First-principles data

atomic F adsorbed on TiN(111), with a full layer of O in the places of the next N, and H on one O in three, coverage of 1.08 nm⁻² by rev-vdW-DF2 (remark: an idealized termination; a bond of the surface opens) → shortest bond from adsorbate F to surface Ti 1.79 Å
CH3F adsorbed on bare anatase TiO2(101), coverage 0.86 per nm², intact by r²SCAN+rVV10 → shortest bond from adsorbate F to surface Ti 2.25 Å, largest change in C-F bond length on adsorption 0.036 Å, largest change in C-H bond length on adsorption -0.004 Å
CF$_{4}$ on clean C54-TiSi$_{2}$(001), coverage 0.64 × 10¹⁴ cm⁻², molecular state by r²SCAN+rVV10 (remark: the thin slab distorts; the surface is metastable, as it has a lower form) → shortest bond from adsorbate F to surface Ti 2.42 Å, largest change in C-F bond length on adsorption 0.035 Å